Simulation summary

* Ge2 Si2 Y3 (001) surface [C2/m], 13.4 Å slab: PET-OMat-S (machine-learned potential) specific surface energy 0.88 J/m²
* alumina (010) surface [P21/c], 12.0 Å slab: rSCAN (remark: doubtful: it includes the strain energy of another functional's geometry) specific surface energy 1.38 J/m²; vs experiment: Al2O3 (phase not stated): mean surface energy 0.905 J/m² (polycrystal)
* Fe1 La1 Ru1 Si2 (100) surface [I-4m2], 4.1 Å slab: PBEsol specific surface energy 2.02 J/m²
* orthorhombic platinum silicide (110) surface, 7.6 Å slab: GAM (remark: doubtful: it includes the strain energy of another functional's geometry) specific surface energy 1.32 J/m²
* Mg1 N4 W1 Zn2 (100) surface [I-42m], 7.0 Å slab: HSE06 specific surface energy 2.27 J/m²
* Fe1 Pd1 Zr2 (110) surface [P4/mmm], 4.5 Å slab: PET-OMat-S (machine-learned potential) specific surface energy 1.30 J/m²
* LaPd4In2 [I4/mmm], (101) surface, 4.4 Å film: OFR2 (remark: doubtful: it includes the strain energy of another functional's geometry) specific surface energy 1.14 J/m²
* Pb7 Se6 Te1 (001) surface [C2/m], 9.6 Å slab: r2SCAN+SOC (remark: doubtful: it includes the strain energy of another functional's geometry) specific surface energy 0.27 J/m²
* theta-Al2Cu (101) surface, 5.6 Å slab: r2SCAN specific surface energy 1.23 J/m²
* Nb1 Ru1 Ta2 (110) surface [Fm-3m], 9.0 Å slab: PBEsol specific surface energy 2.81 J/m²
* double perovskite In2MnNiO6 (010) surface, 5.3 Å slab: r2SCAN+rVV10 specific surface energy 1.75 J/m²
* O1 Sc2 Zr1 (10-10) surface [P63/mmc], 5.4 Å slab: HSE06 (remark: doubtful: it includes the strain energy of another functional's geometry) specific surface energy 1.52 J/m²
* Ge1 Pd1 Ti1 (11-20) surface [P-6m2], 4.3 Å slab: r2SCAN+rVV10 (remark: doubtful: it includes the strain energy of another functional's geometry) specific surface energy 1.84 J/m²
* Pb3 Se1 Sn2 Te4 (100) surface [Imm2], 8.9 Å slab: LDA (remark: doubtful: it includes the strain energy of another functional's geometry) specific surface energy 0.39 J/m²
* N3 W1 Y1 (010) surface [Ama2], 7.2 Å slab: HSE06 specific surface energy 1.00 J/m²
* N5 Sn2 Ti3 (100) surface [C2/m], 10.0 Å slab: PBEsol specific surface energy -0.40 J/m²